Calculated properties

| crystal | space group | system | theory | remark | kinetic energy distribution (KED) fraction for the S atom in the defect | kinetic energy distribution (KED) fraction for the more strongly contributing of 2 O atoms located 1.57 Å from the defect S | fractional contribution to the mode's kinetic energy from the smaller contributor of 2 oxygen atoms 1.57 Å from the defect's sulfur | fraction of the mode's kinetic energy on one O atom 1.55 Å from the defect S atom |
|---|---|---|---|---|---|---|---|---|
| monoclinic hafnium dioxide | P2<sub>1</sub>/c | sulfur-for-oxygen substitution adjacent to a calcium-for-hafnium substitution (SO–CaHf), charge +4, at a 3-fold site of O, C1 symmetry, local vibrational mode: the 3rd highest of 3 | DFT-r2SCAN | the structure may be metastable in r2SCAN; may lie within the host's longitudinal optical band | 0.32 | 0.27 | 0.14 | 0.08 |